AgAuCa2Te6Y2 (space group Amm2); DFT (r2SCAN); computed minimum vertical band gap 1.158 eV